Computed values

With PBE+D3(BJ), we obtain for NbMoS4 [Pmma] an a of 11.86 Å, a unit-cell parameter b of 3.230 Å and a c lattice constant of 5.603 Å.